Computed values

crystal, symmetry, system, method, result
monoclinic TaNbO5, "C2/m, No. 12", at 6 GPa, WC, calculated energy band gap 1.92 eV
orthorhombic CuAlSSe, "Pmm2, No. 25", -, DFT-PBEsol, mh* (harmonic average over directions) 0.405 mₑ; isotropic shear modulus μ (Hill approximation) 31.27 GPa; aggregate Young's modulus Y (VRH) 83.25 GPa; ν (Hill average) 0.331; aggregate compressional wave velocity VP 5.386 km/s